We ran PBE0-D3(BJ)//ωB97X-D3(BJ) on gas-phase negative ion formation via e⁻ + SeO₂Br₂ → SeOBr₂ + O⁻ (remark: not checked against measurements) and found that its thermochemical threshold energy at 0 K is 0.84 eV.

When the reaction O-H* + Hf(NMe2)4 → O-Hf(NMe2)3* + HNMe2 (Hf(NMe2)4 = tetrakis(dimethylamido)hafnium) at a full inhibitor layer of ethanol (bound by EtOH + OH* → C2H5O* + H2O; 5.9 per nm²), less one molecule per cell, on a-HfO₂ with an OH site density of 6.7 sites/nm² (in-plane cell area 1.19 nm²) is calculated with optB88-vdW//r2SCAN+rVV10 (remark: not checked against measurements; an unconfirmed saddle; one patch of a glass that a learned potential made), the transition-state energy (relative to the separated reactants) is -0.13 eV, the activation barrier (from the adsorbed state) is 0.97 eV and the shift of the transition-state energy by the inhibitor (inhibited less uninhibited surface, each at its best site) is 1.88 eV.

When the reaction Si-CH3 + CH3OH → Si-OCH3 + CH4 of one molecule with one Si-CH3 bond in hydrogenated a-SiCN containing 39 atom % H (Si₃₆N₂₂C₂₈H₅₄ supercell) (single representative site, Si-C length 1.86 Å, attacked Si coordination 3 N + 1 C, leaving C coordination 3 H + 1 Si, angles at C of 109, 112 and 113 deg to the bond, intact molecule beside it) is calculated with r2SCAN+rVV10 (remark: the glass is a bond-switching model), the Bader charge of the attacked Si is 3.03 e, the Bader charge of the leaving C is -0.72 e, the Bader charge of the molecule's O is -1.19 e and the Bader charge of the transferred H is 0.61 e.

When the gas-phase reaction AlF(OH)2 → AlF(OH) + OH is calculated with CCSD(T)//PBE0-D3(BJ) (remark: not checked against measurements), the bond dissociation enthalpy at 298 K is 537.7 kJ/mol.

We ran ωB97X-D3(BJ) on the product complex of the gas-phase ligand exchange Cu(iPr-amd) + AlCl3 → CuCl + Al(iPr-amd)Cl2 (singlet; iPr-amd: N,N'-diisopropylacetamidinate) and found that its Cu-N distance (bond that the reaction breaks) is 2.89 Å, its Cu-N Mayer bond order (bond that the reaction breaks) is 0.00, its Al-Cl distance (bond that the reaction breaks) is 4.62 Å, its Al-Cl Mayer bond order (bond that the reaction breaks) is 0.00, its Cu-Cl distance (bond that the reaction forms) is 2.12 Å and its Cu-Cl Mayer bond order (bond that the reaction forms) is 0.86.

We ran DFT-r2SCAN on an O atom (bonded to 1 In, 2 Ga and 1 Zn; 3.22 Å from the defect) at an O vacancy (charge 0; the missing O was bonded to 1 In, 1 Ga and 2 Zn; nearest metals Zn at 1.5 Å, Ga at 1.7 Å, In at 1.9 Å, Zn at 2.6 Å and Zn at 3.6 Å) in amorphous In-Ga-Zn-O (In:Ga:Zn = 2:1:2) (remark: such values missed their lab check; a learned potential made the glass) and found that its quadrupole coupling C_Q of ¹⁷O is -3.12 MHz and its field-gradient asymmetry η is 0.49.

We ran r2SCAN with semicore states on a Zn atom (bonded to 4 O at 1.92 to 2.15 Å) in amorphous InGaZnO₄ generated with a cooling rate of 270 K/ps (undefected host, quenched structure no. 7) (remark: such values missed their lab check; a learned potential made the glass) and found that its quadrupole coupling C_Q of ⁶⁷Zn is 30.6 MHz.

When scission of SiHCl₃* into SiHCl₂* and Cl* on the (011) face of IrSi terminated by Si (axes b < a < c) is calculated with harmonic transition-state theory on rev-vdW-DF2 (remark: this method missed its lab check on barriers; the path may rise further; only an estimate, as no saddle converged), the log10 of the forward rate constant in s⁻¹ (200 °C) is 10.8, the log10 of the forward rate constant in s⁻¹ (300 °C) is 11.0, the log10 of the forward rate constant in s⁻¹ (400 °C) is 11.2, the log10 of the backward rate constant in s⁻¹ (300 °C, per site at unit coverages) is -4.0 and the log10 of the reaction probability per collision from the gas (300 °C) is -1.0.

When Mn substituting for Cu at the (211) twin boundary in θ-CuAl2 (solute coverage 2.71 atoms/nm²) is calculated with r2SCAN + Landauer transport (remark: this method missed its lab check on pure metals' clean boundaries; may include another fault beside the boundary; what a magnetic solute adds depends strongly on the functional; the functionals differ on the solute's moment; may not be converged), the specific resistance of one spin channel alone (spin up) is 2.08 fΩ m² and the specific resistance of one spin channel alone (spin down) is 2.27 fΩ m².

When a Ga atom (bonded to 5 O; 3.96 Å from the defect) at an O vacancy (charge +2; the missing O was bonded to 3 Ga; nearest metals Ga at 2.3 Å, Ga at 2.4 Å, Ga at 2.7 Å, Ga at 3.0 Å and Ga at 3.3 Å) in amorphous form of Ga₂O₃ is calculated with DFT-r2SCAN (remark: not checked against measurements; a learned potential made the glass; without the cell's charged background, about 0.2 eV higher per unit of positive charge; with the core hole its sign may differ), the initial-state Ga 1s binding-energy shift (relative to its element's mean in the defect-free film) is 0.77 eV and the initial-state Ga 1s binding-energy shift (relative to the same atom without the defect) is -0.15 eV.

We ran harmonic transition-state theory on RPBE//rev-vdW-DF2 on the conversion of adsorbed CCH₂CH₂C and adsorbed oxygen into adsorbed CCH₂CHC and adsorbed OH on Ir(111) and found that its log10 of the forward rate constant in s⁻¹ (200 °C, per site at unit coverages) is -4.9, its log10 of the forward rate constant in s⁻¹ (300 °C, per site at unit coverages) is -1.8, its log10 of the forward rate constant in s⁻¹ (400 °C, per site at unit coverages) is 0.4 and its log10 of the backward rate constant in s⁻¹ (300 °C, per site at unit coverages) is 3.6.

We ran r2SCAN+rVV10 on a surface O atom (bonded to H and Si, and to Al of the adsorbate; donating an H bond to Cl; 0.2 Å above the adsorbate-free surface's top heavy atom; one of 2 alike) beside reacted Al2Cl6 (split into 2 × AlCl3 (on O)) on silanol-terminated SiO₂ (α-cristobalite, (101) face) with 4.9 single ≡Si–OH sites per nm² (adsorption density 0.61 nm⁻²) (remark: other products may be lower) and found that its bond length O-H is 1.00 Å, its bond length O-Si is 1.68 Å, its bond length O-Al (to the adsorbate) is 1.90 Å and its hydrogen-bond length from H to its acceptor (donated to Cl) is 2.04 Å.

We ran ωB97M-V//ωB97X-D3(BJ) on the gas-phase DEA channel In(NH₂) + e⁻ → In⁻ + NH₂ (remark: not checked against measurements; an atom's spin-orbit lowering may be too small) and found that its thermochemical threshold energy at 0 K is 2.80 eV.

When Cu grown pseudomorphically on Al(111) is calculated with RPBE (remark: the same calculation in r2SCAN+rVV10 missed its lab check on wetting), the energy per atom to add monolayer 1 from the unstrained bulk metal (negative if it wets) is 0.07 eV, the energy per atom to add monolayer 2 from the unstrained bulk metal is 0.12 eV, the energy per atom to add monolayer 3 from the unstrained bulk metal is 0.14 eV, the change in surface energy from the first monolayer, against the bulk metal is 0.15 J/m², the binding energy per atom of the first monolayer against free atoms (positive if bound) is 2.97 eV and the energy per atom to bury the first monolayer under the substrate's top layer is -0.23 eV.

We ran ωB97M-V/SMD//B3LYP-D4 with 12 explicit outer waters on the reduction half-reaction [Ru(OH)₂(H₂O)₄]⁺ + H⁺ + e⁻ ⇌ [Ru(OH)(H₂O)₅]⁺ in aqueous solution (remark: the method's mean absolute error on like measurements is 0.19 V) and found that its standard reduction potential vs SHE is 0.01 V.

We ran B2GP-PLYP-D3(BJ)//ωB97X-D3(BJ) on the vapor-phase elimination of atomic Cl from ICl₃ to give ICl₂ (remark: not checked against measurements) and found that its bond dissociation energy at 0 K is 1.52 eV.

When the vapor-phase elimination of atomic Cl from LaCl₃(NH₃) to give LaCl₂(NH₃) is calculated with B2GP-PLYP-D3(BJ)//ωB97X-D3(BJ) (remark: not checked against measurements), the bond dissociation energy at 0 K is 5.59 eV.

We ran PBE0-D3(BJ)/SMD//B3LYP-D4 with 12 explicit outer waters on the reaction [Zn(H₂O)₆]²⁺ + C₂H₆O₂ ⇌ [Zn(C₂H₆O₂)(H₂O)₄]²⁺ + 2 H₂O in aqueous solution (ligand, in any protonation state: ethylene glycol) (remark: the same calculation in ωB97M-V/SMD missed its lab check; the method's mean absolute error on like measurements is 2.2 log units) and found that its log10 of the binding constant at 25 °C is 2.3.

When an isolated neutral Ca–Ni atom pair (lowest-energy state found, μ > 0 for Ni(δ+) polarity) is calculated with scalar-relativistic r2SCAN, the dipole moment (1.1 Å apart) is -4.51 D, the dipole moment (1.2 Å apart) is -4.65 D, the dipole moment (1.3 Å apart) is -4.62 D, the dipole moment (1.4 Å apart) is -4.52 D, the dipole moment (1.5 Å apart) is -4.44 D and the dipole moment (1.6 Å apart) is -4.39 D.

When CF₂ on the bare molybdenum (110) surface (0.89 intact molecules per nm²) is calculated with r2SCAN+rVV10 (remark: at best metastable, as a reacted form is lower in r2SCAN+rVV10), the net Bader charge on the adsorbate is -0.90 e and the work function change on adsorption is 0.03 eV.

We ran PBEsol at r2SCAN's lattice on a pair made of the hydrogen interstitial and a scandium-on-zirconium substitution in baddeleyite (zirconium oxide) (charge 0, C1 symmetry, local vibrational mode: the 3rd highest of 3, a bend or wag of H across its bond to O) (remark: may lie within the host's longitudinal optical band) and found that its harmonic wavenumber is 850 cm-1.

When wurtzite AlN with B on 8.33% of the cation sites, with the dopants filling whole columns along c (stress-free, Al44B4N48 cell, single domain) is calculated with DFT-PBEsol (remark: not checked against measurements), the piezoelectric constant e33 is 1.60 C/m², the piezoelectric constant e31 is -0.61 C/m², the piezoelectric constant e15 is -0.29 C/m² and the piezoelectric constant e31,f of a clamped film is -1.11 C/m².

We ran PBEsol on HSE06 geometries on O on C's site next to O on C's site in 4H-SiC in P63mc (4H polytype, charge -1, spin 1/2, on the hexagonal site of C and the hexagonal site of C, about C1 symmetry, nucleus: Si with 1 O at 1.86 Å and 3 C at 1.92 to 1.94 Å, with the most spin) and found that its net spin on the atom (in its Voronoi cell) is 0.195 electrons.

We ran PBEsol + Boltzmann transport with a constant mean free path on Tl in P63/mmc (r2SCAN structure) (remark: not checked against measurements) and found that its transverse orbital magnetoresistance Δρ/ρ (averaged over three axes, with field times mean free path at 100 T nm) is 1.4 %, its transverse orbital magnetoresistance Δρ/ρ (averaged over three axes, with field times mean free path at 1000 T nm) is 30 %, its longitudinal orbital magnetoresistance Δρ/ρ (averaged over three axes, with field times mean free path at 100 T nm) is 0.66 % and its longitudinal orbital magnetoresistance Δρ/ρ (averaged over three axes, with field times mean free path at 1000 T nm) is 12 %.